Simulation summary

C₆ON₂S₄F (Cmc2₁) | r2SCAN+rVV10 | 2p-projected electron count per C site in the occupied bands: 2.2 | occupied C 2p band center relative to the Fermi level: -7.07 eV | 2p-projected electron count per O site in the occupied bands: 4.6 | occupied O 2p band center relative to the Fermi level: -4.66 eV | 2p-projected electron count per N site in the occupied bands: 3.3 | occupied N 2p band center relative to the Fermi level: -5.43 eV
Rb₄Y₃NpS₈ (R-3m) | r2SCAN+rVV10 | minimum Y–S interatomic distance: 2.76 Å | minimum Np–S interatomic distance: 2.82 Å | minimum Rb–S interatomic distance: 3.28 Å
K₂MnHf₂Te₆ (C2/m) | r2SCAN+rVV10 | minimum Hf–Te interatomic distance: 2.89 Å | minimum Mn–Te interatomic distance: 2.91 Å | minimum K–Te interatomic distance: 3.46 Å
Fe₃Rh (P4/mmm) | r²SCAN | Im ε_inter at ħω = 3 eV: 19 | Im ε_inter at ħω = 5 eV: 6.9
Ba₂Pt₃O₈ (C2/m) | r²SCAN | elastic stiffness C11: 146 GPa | elastic stiffness C12: 73.2 GPa | elastic stiffness C13: 94.7 GPa | elastic stiffness C22: 193 GPa | elastic stiffness C23: 101 GPa | elastic stiffness C33: 190 GPa
PbErInCl6 (P-31c) | r2SCAN+rVV10 | 6s-projected electron count per Pb site in the occupied bands: 2.0 | occupied Pb 6s band center relative to the valence band maximum: -6.55 eV | 6p-projected electron count per Pb site in the occupied bands: 1.2 | 5d-projected electron count per Er site in the occupied bands: 1.7 | 5s-projected electron count per In site in the occupied bands: 2.0 | occupied In 5s band center relative to the valence band maximum: -1.71 eV
CaFeIrP2 (I-4m2) | r²SCAN | absolute value of the spin moment μS at the Fe site (SOC included): 2.10 μ_B
La5B2N6 (C2/m) | r²SCAN | luminous transmittance T_lum for a 10 nm thin film: 67 % | hyperbolic window width: 0.44 eV | absorptive part ε2 of the interband dielectric function averaged from 800 to 2500 nm: 3.3
LaCeNiSe₄ (P2₁/m) | r²SCAN | N_5d(EF) of La in states/(eV·La atom): 0.11 | N_4f(EF) of La in states/(eV·La atom): 0.044 | N_5d(EF) of Ce in states/(eV·Ce atom): 0.20 | N_4f(EF) of Ce in states/(eV·Ce atom): 0.88 | N_3d(EF) of Ni in states/(eV·Ni atom): 1.27 | N_4p(EF) of Se in states/(eV·Se atom): 0.16
K₂NiRh₂Se₆ (C2/m) | r²SCAN | electron effective mass along b: 0.50 mₑ | effective mass of electrons at an angle of 6° to the crystallographic a axis: 0.69 mₑ | electron effective mass me* at 6° from the (001) normal: 1.1 mₑ
C₇H₃AsF₈N₄S₃ (P-1) | r2SCAN+rVV10 | average atomic basin volume of carbon from Bader analysis: 9.7 Å^3 | average atomic basin volume of hydrogen from Bader analysis: 6.2 Å^3 | average atomic basin volume of arsenic from Bader analysis: 5.0 Å^3 | average atomic basin volume of nitrogen from Bader analysis: 15.6 Å^3 | average atomic basin volume of sulfur from Bader analysis: 17.2 Å^3 | average atomic basin volume of fluorine from Bader analysis: 14.8 Å^3
C6H4CaN2O5 (P21/c) | r2SCAN + spin-orbit coupling | VB spin splitting: 0.00 meV | spin-splitting parameter α of the valence band: 0.00 eV Å | CB spin splitting: 0.00 meV | conduction-band spin-splitting constant α: 0.00 eV Å
TiNi₂Ga₅ (I4/mmm) | r²SCAN (remark: metallic, and in good metals electrons carry most of the heat) | Pugh's ductility index (B/G): 1.85 | longitudinal sound velocity vL: 5.39 km s⁻¹ | transverse acoustic velocity: 3.02 km s⁻¹ | Debye sound velocity vD: 3.37 km s⁻¹ | Debye temperature (ΘD): 419 K | amorphous limit of the lattice thermal conductivity: 1.1 W/m·K
Cs2NiH4 (I4/mmm) | r2SCAN shifted to the HSE06 gap | refractive index n (λ → ∞): 1.70 | electronic dielectric constant: 2.90 | index of refraction at 589 nm: 1.77 | long-wavelength refractive-index anisotropy: 0.024 | optical birefringence at 589 nm: 0.079 | Abbe number Vd: 10
KNaReH₉ (Pnma) | r²SCAN | ⟨q_Bader⟩(K): 0.85 e | ⟨q_Bader⟩(Na): 0.87 e | ⟨q_Bader⟩(Re): 1.21 e | ⟨q_Bader⟩(H): -0.33 e
Sr₂FeAsO₆ (Fm-3m) | r2SCAN+U | shear elastic modulus: 112 GPa | elastic modulus (E): 278 GPa | lateral contraction ratio ν: 0.24 | density: 5.86 g/cm3 | incompressibility K: 177 GPa | universal anisotropy index A^U: 0.16